LAK ΔSCF on r2SCAN geometries run on non-crystalline In–Ga–Zn oxide with [In]:[Ga]:[Zn] = 3:2:1, In atom (with a share of the trapped electrons; neighbours O at 2.11, 2.18, 2.21 and 2.37 Å; nearest metal In at 2.88 Å; 5.15 Å from the defect) at interstitial H (charge -1; as a hydroxyl; nearest metals Zn at 2.4 Å, Zn at 2.6 Å, Ga at 2.7 Å, In at 2.7 Å and In at 3.0 Å) (remark: not checked against measurements; a learned potential made the glass; metals trap two of the electrons, and in HSE06 such forms are almost never as stable as charge +1; includes a lasting rearrangement of the glass; without the cell's charged background, about 0.2 eV higher per unit of positive charge) finished: indium 3d core-level binding energy minus its mean value in the film without defects = -0.13 eV
r2SCAN ΔSCF run on indium zinc oxide (amorphous, 2 In per 1 Zn), nearest metal to an H on metal at interstitial H (charge -1) (remark: not checked against measurements; a learned potential made the glass; without the cell's charged background, about 0.2 eV higher per unit of positive charge; some sites aren't minima in HSE06; some sites include a lasting rearrangement of the glass; most sites probably have a lower form) finished: In 3d BE shift vs. the defect-free film's In mean (average of 17 In sites) = -0.08 eV, minimum In 3d core-level binding-energy shift over 17 In sites (relative to the In mean in the defect-free film) = -0.41 eV, ΔBE(In 3d) relative to the In mean in the defect-free film (max of 17 In sites) = 0.23 eV, ΔBE(In 3d) vs. the defect-free film's In mean, avg. of the 3 sites bonded to 4 O + 1 H = 0.00 eV, ΔBE(In 3d) vs. the defect-free film's In mean, avg. of the 14 sites bonded to 5 O + 1 H = -0.10 eV
HSE06 ΔSCF on r2SCAN geometries run on non-crystalline In–Ga–Zn oxide with [In]:[Ga]:[Zn] = 2:1:2, In atom (with a share of the trapped electrons; neighbours O at 2.20, 2.21, 2.28, 2.36 and 2.38 Å; nearest metal In at 2.85 Å; 2.12 Å from the defect) at an O vacancy holding one H (charge -1; as H on metal; the missing O was bonded to 2 In and 2 Zn; nearest metals In at 2.0 Å, Zn at 2.0 Å, In at 2.1 Å, Zn at 2.3 Å and Ga at 3.4 Å) (remark: not checked against measurements; a learned potential made the glass; it may ionize in a larger cell; metals trap two of the electrons, and in HSE06 such forms are almost never as stable as charge +1; without the cell's charged background, about 0.2 eV higher per unit of positive charge) finished: indium 3d core-level binding energy minus its mean value in the film without defects = -0.42 eV
r2SCAN ΔSCF on HSE06 geometries run on amorphous HfO2 on amorphous In3GaZn2O8, In atom (bonded to 4 O at 2.06 to 2.35 Å and 1 In at 2.82 Å; 2.0 Å from the defect's centre; 3.8 Å into the amorphous In3GaZn2O8 from the interface) at an O vacancy (charge 0; 4.0 Å into the amorphous In3GaZn2O8 from the interface) in a stack (remark: atoms' shifts narrowly missed their lab check; one small model of the interface; includes a wider rearrangement of the stack; atoms move off their sites; the defect has rebonded away from its first site) finished: In 3d core-level shift relative to the same atom in the defect-free structure = -0.46 eV
r2SCAN ΔSCF run on non-crystalline In–Ga–Zn oxide with [In]:[Ga]:[Zn] = 2:1:3, In atom (neighbours O at 2.06, 2.09, 2.12, 2.19 and 2.44 Å; nearest metal Ga at 3.40 Å; 2.34 Å from the defect) at an O vacancy (charge +2; the missing O was bonded to 2 In and 2 Zn; nearest metals In at 2.3 Å, In at 2.6 Å, Zn at 2.7 Å, Zn at 3.0 Å and Zn at 3.1 Å) (remark: not checked against measurements; a learned potential made the glass; without the cell's charged background, about 0.2 eV higher per unit of positive charge) finished: indium 3d core-level binding energy minus its mean value in the film without defects = 0.29 eV
PBEsol ΔSCF on r2SCAN geometries run on β-Ga2O3 (C2/m), In on Ga's site next to interstitial Li, charge +1, on the Ga site with 6 O at 1.94 to 2.07 Å, atom: In with 6 O at 2.07 to 2.21 Å, part of the defect (remark: such values missed their lab check, which had only other elements) finished: ΔEB(In 3d) relative to In_Ga (q = 0) = 0.42 eV
LAK ΔSCF on r2SCAN geometries run on non-crystalline In–Ga–Zn oxide with [In]:[Ga]:[Zn] = 1:1:2, In atom (with a share of the trapped electrons; neighbours O at 2.12, 2.18 and 2.50 Å; nearest metal Zn at 2.68 Å; 3.03 Å from the defect) at an O vacancy holding one H (charge -1; as H on metal; the missing O was bonded to 2 In and 2 Zn; nearest metals Zn at 1.9 Å, In at 2.1 Å, Zn at 2.7 Å, In at 3.0 Å and Ga at 3.2 Å) (remark: not checked against measurements; a learned potential made the glass; metals trap two of the electrons, and in HSE06 such forms are almost never as stable as charge +1; without the cell's charged background, about 0.2 eV higher per unit of positive charge) finished: indium 3d core-level binding energy minus its mean value in the film without defects = 0.10 eV
LAK ΔSCF on r2SCAN geometries run on non-crystalline In–Ga–Zn oxide with [In]:[Ga]:[Zn] = 2:3:1, In atom (with a share of the trapped electrons; neighbours O at 2.17, 2.17, 2.18 and 2.34 Å; nearest metal In at 2.80 Å; 4.26 Å from the defect) at an O vacancy holding one H (charge -1; as H on metal; the missing O was bonded to 3 In and 1 Ga; nearest metals Ga at 2.0 Å, In at 2.3 Å, In at 2.3 Å, In at 2.4 Å and Ga at 2.8 Å) (remark: not checked against measurements; a learned potential made the glass; it may ionize in a larger cell; metals trap two of the electrons, and in HSE06 such forms are almost never as stable as charge +1; includes a lasting rearrangement of the glass; without the cell's charged background, about 0.2 eV higher per unit of positive charge) finished: indium 3d core-level binding energy minus its mean value in the film without defects = -0.66 eV
r2SCAN ΔSCF run on amorphous In-Ga-Zn oxide (In:Ga:Zn = 5:1:3), In atom (with a share of the trapped electrons; neighbours O at 2.12, 2.15, 2.17 and 2.21 Å; nearest metal In at 2.91 Å; 3.73 Å from the defect) at an O vacancy holding one H (charge -1; as H on metal; the missing O was bonded to 2 In and 2 Zn; nearest metals Zn at 1.7 Å, Zn at 2.0 Å, In at 2.3 Å, In at 2.4 Å and Ga at 3.5 Å) (remark: not checked against measurements; a learned potential made the glass; it may ionize in a larger cell; metals trap two of the electrons, and in HSE06 such forms are almost never as stable as charge +1; without the cell's charged background, about 0.2 eV higher per unit of positive charge) finished: indium 3d core-level binding energy minus its mean value in the film without defects = -0.35 eV
r2SCAN ΔSCF run on amorphous In2O3, metal with a share of the trapped electrons at an O vacancy (charge 0) (remark: not checked against measurements; a learned potential made the glass; most sites may ionize in a larger cell; some sites aren't minima in HSE06; some sites include a lasting rearrangement of the glass) finished: In 3d BE shift vs. the defect-free film's In mean (average of 37 In sites) = -0.28 eV, minimum In 3d core-level binding-energy shift over 37 In sites (relative to the In mean in the defect-free film) = -0.84 eV, ΔBE(In 3d) relative to the In mean in the defect-free film (max of 37 In sites) = 0.21 eV, 1-standard-deviation spread of the In 3d XPS chemical shift over the 37 sites at which that atom is indium = 0.20 eV, In 3d XPS binding-energy shift from the element's average in the defect-free film (mean over the 5 sites 3-fold coordinated by O) = -0.40 eV, In 3d XPS binding-energy shift from the element's average in the defect-free film (mean over the 21 sites 4-fold coordinated by O) = -0.25 eV
r2SCAN ΔSCF run on indium gallium oxide (amorphous, 3 In per 1 Ga), In atom (neighbours O at 2.09, 2.10, 2.11, 2.14, 2.19 and 2.63 Å; nearest metal In at 3.22 Å; 3.15 Å from the defect) at interstitial H (charge +1; as a hydroxyl; nearest metals Ga at 2.5 Å, In at 2.5 Å, In at 2.6 Å, In at 2.6 Å and In at 3.1 Å) (remark: not checked against measurements; a learned potential made the glass; without the cell's charged background, about 0.2 eV higher per unit of positive charge) finished: indium 3d core-level binding energy minus its mean value in the film without defects = 0.04 eV
r2SCAN ΔSCF run on amorphous In-Ga oxide (In:Ga = 2:1), In atom (with a share of the trapped electrons; neighbours O at 2.18, 2.23, 2.24, 2.29 and 2.47 Å; nearest metal In at 2.87 Å; 3.51 Å from the defect) at interstitial H (charge -1; as a hydroxyl; nearest metals Ga at 2.4 Å, In at 2.5 Å, In at 2.7 Å, In at 2.7 Å and In at 2.8 Å) (remark: not checked against measurements; a learned potential made the glass; metals trap two of the electrons, and in HSE06 such forms are almost never as stable as charge +1; without the cell's charged background, about 0.2 eV higher per unit of positive charge) finished: indium 3d core-level binding energy minus its mean value in the film without defects = -0.16 eV
r2SCAN ΔSCF run on non-crystalline In–Ga–Zn oxide with [In]:[Ga]:[Zn] = 10:1:1, metal with a share of the trapped electrons at an O vacancy (charge 0) (remark: not checked against measurements; a learned potential made the glass; some sites may ionize in a larger cell; some sites include a lasting rearrangement of the glass) finished: In 3d BE shift vs. the defect-free film's In mean (average of 42 In sites) = -0.26 eV, minimum In 3d core-level binding-energy shift over 42 In sites (relative to the In mean in the defect-free film) = -0.82 eV, ΔBE(In 3d) relative to the In mean in the defect-free film (max of 42 In sites) = 0.29 eV, 1-standard-deviation spread of the In 3d XPS chemical shift over the 42 sites at which that atom is indium = 0.24 eV, In 3d XPS binding-energy shift from the element's average in the defect-free film (mean over the 7 sites 3-fold coordinated by O) = -0.13 eV, In 3d XPS binding-energy shift from the element's average in the defect-free film (mean over the 24 sites 4-fold coordinated by O) = -0.30 eV
LAK ΔSCF on r2SCAN geometries run on non-crystalline In–Ga–Zn oxide with [In]:[Ga]:[Zn] = 1:2:1, metal with a share of the trapped electrons at interstitial H (charge -1; with two electrons trapped on metals) (remark: not checked against measurements; a learned potential made the glass; without the cell's charged background, about 0.2 eV higher per unit of positive charge; some sites may ionize in a larger cell; most sites include a lasting rearrangement of the glass; most sites are probably less stable than at charge +1) finished: In 3d XPS binding-energy shift from the element's average in the defect-free film (mean over the 9 sites 3-fold coordinated by O) = -0.33 eV, In 3d XPS binding-energy shift from the element's average in the defect-free film (mean over the 13 sites 4-fold coordinated by O) = -0.44 eV, In 3d XPS binding-energy shift from the element's average in the defect-free film (mean over the 4 sites 5-fold coordinated by O) = -0.40 eV
r2SCAN ΔSCF run on InGaZnO4 with an amorphous structure, In atom (with a share of the trapped electrons; neighbours O at 2.18, 2.48 and 2.50 Å; nearest metal Zn at 3.24 Å; 2.26 Å from the defect) at an O vacancy holding two H (charge 0; as one H on metal and a hydroxyl; the missing O was bonded to 3 In; nearest metals In at 2.0 Å, In at 2.2 Å, In at 2.3 Å, Zn at 3.0 Å and In at 3.2 Å) (remark: not checked against measurements; a learned potential made the glass; includes a lasting rearrangement of the glass) finished: indium 3d core-level binding energy minus its mean value in the film without defects = -0.48 eV
LAK ΔSCF on r2SCAN geometries run on indium zinc oxide (amorphous, 1 In per 2 Zn), In atom (with a share of the trapped electrons; neighbours O at 2.13, 2.18, 2.26 and 2.29 Å; nearest metal In at 3.02 Å; 2.2 Å from the defect) at an O vacancy holding one H (charge -1; as H on metal; the missing O was bonded to 3 In and 1 Zn; nearest metals In at 2.2 Å, In at 2.2 Å, Zn at 2.3 Å, In at 2.3 Å and In at 3.1 Å) (remark: not checked against measurements; a learned potential made the glass; it may ionize in a larger cell; metals trap two of the electrons, and in HSE06 such forms are almost never as stable as charge +1; without the cell's charged background, about 0.2 eV higher per unit of positive charge) finished: indium 3d core-level binding energy minus its mean value in the film without defects = -0.74 eV
HSE06 ΔSCF run on SiO2 on InGaZnO4 (both amorphous, model 2), In atom (bonded to 6 O at 2.11 to 2.48 Å; 3.6 Å from the defect's centre; 0.3 Å into the amorphous InGaZnO4 from the interface) at an O vacancy with added H (charge +3; 0.6 Å into the amorphous InGaZnO4 from the interface) in a stack (remark: atoms' shifts narrowly missed their lab check; one small model of the interface; includes a wider rearrangement of the stack; atoms move off their sites; the passivant doesn't stay bonded at the defect) finished: In 3d core-level shift relative to the same atom in the defect-free structure = 1.24 eV
HSE06 ΔSCF on r2SCAN geometries run on indium zinc oxide (amorphous, 5 In per 1 Zn), In atom (with a share of the trapped electrons; neighbours O at 2.04, 2.13, 2.16 and 2.38 Å; nearest metal In at 2.83 Å; 2.45 Å from the defect) at interstitial H (charge -1; as a hydroxyl; nearest metals In at 2.4 Å, Zn at 2.5 Å, In at 2.7 Å, In at 2.9 Å and In at 2.9 Å) (remark: not checked against measurements; a learned potential made the glass; it may ionize in a larger cell; metals trap two of the electrons, and in HSE06 such forms are almost never as stable as charge +1; without the cell's charged background, about 0.2 eV higher per unit of positive charge) finished: indium 3d core-level binding energy minus its mean value in the film without defects = -0.52 eV
HSE06 ΔSCF on r2SCAN geometries run on non-crystalline In–Ga–Zn oxide with [In]:[Ga]:[Zn] = 3:1:2, metal with a share of the trapped electrons at an O vacancy holding one H (charge -1; with two electrons trapped on metals) (remark: not checked against measurements; a learned potential made the glass; without the cell's charged background, about 0.2 eV higher per unit of positive charge; most sites may ionize in a larger cell; some sites aren't minima in HSE06; some sites include a lasting rearrangement of the glass; most sites are probably less stable than at charge +1) finished: In 3d XPS binding-energy shift from the element's average in the defect-free film (mean over the 7 sites 5-fold coordinated by O) = -0.39 eV
r2SCAN ΔSCF run on amorphous In-Ga-Zn oxide (In:Ga:Zn = 5:1:6), In atom (neighbours O at 2.11, 2.16, 2.18, 2.18 and 2.37 Å; H at 1.83 Å; nearest metal Zn at 3.09 Å; 1.83 Å from the defect) at interstitial H (charge -1; as H on metal; nearest metals In at 1.8 Å, Ga at 2.2 Å, Zn at 2.6 Å, Zn at 2.7 Å and Ga at 2.9 Å) (remark: not checked against measurements; a learned potential made the glass; usually not the lowest form at this charge; without the cell's charged background, about 0.2 eV higher per unit of positive charge) finished: indium 3d core-level binding energy minus its mean value in the film without defects = -0.16 eV
LAK ΔSCF on r2SCAN geometries run on indium gallium oxide (amorphous, 1 In per 2 Ga), In atom (with a share of the trapped electrons; neighbours O at 2.19, 2.19, 2.27, 2.36 and 2.40 Å; nearest metal Ga at 2.74 Å; 2.23 Å from the defect) at an O vacancy holding one H (charge -1; as H on metal; the missing O was bonded to 1 In and 2 Ga; nearest metals Ga at 1.7 Å, Ga at 1.9 Å, In at 2.2 Å, In at 3.2 Å and Ga at 3.5 Å) (remark: not checked against measurements; a learned potential made the glass; the structure isn't a minimum in HSE06; metals trap two of the electrons, and in HSE06 such forms are almost never as stable as charge +1; without the cell's charged background, about 0.2 eV higher per unit of positive charge) finished: indium 3d core-level binding energy minus its mean value in the film without defects = -0.48 eV
r2SCAN ΔSCF run on non-crystalline In–Ga–Zn oxide with [In]:[Ga]:[Zn] = 1:3:6, In atom (neighbours O at 2.06, 2.09, 2.11, 2.16 and 2.18 Å; nearest metal Zn at 3.07 Å), defect-free, melt-quenched sample 8 (remark: not checked against measurements; a learned potential made the glass) finished: indium 3d core-level binding energy minus its mean value in the film without defects = 0.06 eV
r2SCAN ΔSCF run on non-crystalline In–Ga–Zn oxide with [In]:[Ga]:[Zn] = 2:1:1, In atom (with a share of the trapped electrons; neighbours O at 2.12, 2.12, 2.22 and 2.51 Å; nearest metal In at 2.89 Å; 4.39 Å from the defect) at interstitial H (charge -1; as a hydroxyl; nearest metals Zn at 2.6 Å, In at 2.7 Å, In at 3.0 Å, In at 3.1 Å and In at 3.1 Å) (remark: not checked against measurements; a learned potential made the glass; metals trap two of the electrons, and in HSE06 such forms are almost never as stable as charge +1; includes a lasting rearrangement of the glass; without the cell's charged background, about 0.2 eV higher per unit of positive charge) finished: indium 3d core-level binding energy minus its mean value in the film without defects = -0.48 eV
PBEsol ΔSCF on r2SCAN geometries run on α-stannous oxide (P4/nmm), (V(O)–In(Sn)) defect complex, charge -1, atom: In with 3 O at 2.35 to 2.38 Å, part of the defect (remark: such values missed their lab check, which had only other elements) finished: ΔEB(In 3d) relative to In_Sn (q = -1) = -0.02 eV
LAK ΔSCF on r2SCAN geometries run on non-crystalline In–Ga–Zn oxide with [In]:[Ga]:[Zn] = 1:3:2, metal with a share of the trapped electrons at interstitial H (charge -1; with two electrons trapped on metals) (remark: not checked against measurements; a learned potential made the glass; without the cell's charged background, about 0.2 eV higher per unit of positive charge; some sites may ionize in a larger cell; some sites include a lasting rearrangement of the glass; most sites are probably less stable than at charge +1) finished: In 3d BE shift vs. the defect-free film's In mean (average of 27 In sites) = -0.43 eV, minimum In 3d core-level binding-energy shift over 27 In sites (relative to the In mean in the defect-free film) = -0.87 eV, ΔBE(In 3d) relative to the In mean in the defect-free film (max of 27 In sites) = 0.13 eV, In 3d XPS binding-energy shift from the element's average in the defect-free film (mean over the 7 sites 3-fold coordinated by O) = -0.49 eV, In 3d XPS binding-energy shift from the element's average in the defect-free film (mean over the 13 sites 4-fold coordinated by O) = -0.40 eV, In 3d XPS binding-energy shift from the element's average in the defect-free film (mean over the 6 sites 5-fold coordinated by O) = -0.40 eV
LAK ΔSCF on r2SCAN geometries run on amorphous In-Ga-Zn oxide (In:Ga:Zn = 3:1:1), In atom (neighbours O at 2.10, 2.12, 2.22, 2.29 and 2.33 Å; H at 1.90 Å; nearest metal In at 3.25 Å; 1.9 Å from the defect) at interstitial H (charge -1; as H on metal; nearest metals In at 1.9 Å, In at 2.0 Å, Zn at 2.7 Å, Ga at 2.9 Å and In at 3.4 Å) (remark: not checked against measurements; a learned potential made the glass; usually not the lowest form at this charge; without the cell's charged background, about 0.2 eV higher per unit of positive charge) finished: indium 3d core-level binding energy minus its mean value in the film without defects = -0.31 eV
r2SCAN ΔSCF on HSE06 geometries run on amorphous InGaZnO4 with an amorphous Al2O3 overlayer, In atom (bonded to 4 O at 2.11 to 2.21 Å; 2.6 Å from the defect's centre; 0.4 Å into the amorphous Al2O3 from the interface) at an O vacancy with added 2 F (charge 0; 2.3 Å into the amorphous Al2O3 from the interface) in a stack (remark: atoms' shifts narrowly missed their lab check; one small model of the interface; the band offset between the layers probably has the wrong sign) finished: EB − ⟨EB⟩ for In 3d (average taken inside the amorphous InGaZnO4 without the defect) = 0.67 eV
r2SCAN ΔSCF run on CuAu-I ordered InGaAs2, (H(i)–S(As)) defect complex, In and Ga in alternate (001) planes (the real alloy is mostly random), charge 0, atom: In with 1 S at 2.57 Å and 3 As at 2.61 to 2.63 Å, 2.6 Å from the defect (remark: such values missed their lab check, which had only other elements; one k-point can split like atoms by about 0.3 eV) finished: In 3d core-level shift (CLS) referenced to the ideal bulk crystal = 0.28 eV, initial-state term of ΔEB(In 3d) (defective minus perfect crystal) = 0.20 eV, core-hole screening component of the indium 3d XPS chemical shift vs. the defect-free crystal = 0.08 eV
r2SCAN ΔSCF run on non-crystalline In–Ga–Zn oxide with [In]:[Ga]:[Zn] = 4:1:1, In atom (neighbours O at 2.11, 2.14, 2.15, 2.27 and 2.35 Å; H at 1.93 Å; nearest metal In at 3.19 Å; 1.93 Å from the defect) at an O vacancy holding one H (charge +1; as H on metal; the missing O was bonded to 4 In; nearest metals In at 2.1 Å, In at 2.2 Å, In at 2.3 Å, In at 2.8 Å and In at 3.8 Å) (remark: not checked against measurements; a learned potential made the glass; without the cell's charged background, about 0.2 eV higher per unit of positive charge) finished: indium 3d core-level binding energy minus its mean value in the film without defects = 0.19 eV
r2SCAN ΔSCF run on amorphous In-Ga oxide (In:Ga = 1:1), In atom (with a share of the trapped electrons; neighbours O at 2.08, 2.10, 2.12 and 2.19 Å; nearest metal In at 3.00 Å; 1.97 Å from the defect) at an O vacancy (charge 0; the missing O was bonded to 3 In and 1 Ga; nearest metals In at 1.6 Å, In at 2.0 Å, Ga at 2.4 Å, In at 2.4 Å and In at 3.7 Å) (remark: not checked against measurements; a learned potential made the glass) finished: indium 3d core-level binding energy minus its mean value in the film without defects = -0.09 eV
PBEsol ΔSCF on HSE06 geometries run on amorphous InGaZn4O7 with an amorphous Al2O3 overlayer, In atom (bonded to 5 O at 2.07 to 2.25 Å; bonded to the added O; 0.6 Å into the amorphous InGaZn4O7 from the interface) at interstitial O (charge -2; 2.2 Å into the amorphous InGaZn4O7 from the interface) in a stack (remark: atoms' shifts narrowly missed their lab check; one small model of the interface; includes a wider rearrangement of the stack) finished: In 3d core-level shift relative to the same atom in the defect-free structure = -0.72 eV, In 3d binding-energy shift excluding final-state screening, vs. the same atom with no defect = -0.78 eV, final-state term of ΔEB(In 3d) relative to the same atom in the defect-free model = 0.06 eV
HSE06 ΔSCF on r2SCAN geometries run on zinc-blende InP (F-43m), N on P's site next to a vacancy of In, charge -3, atom: In with 1 N at 2.12 Å and 3 P at 2.61 to 2.62 Å, 2.1 Å from the defect (remark: such values missed their lab check, which had only other elements; one k-point can split like atoms by about 0.3 eV) finished: In 3d core-level shift (CLS) referenced to the ideal bulk crystal = -0.88 eV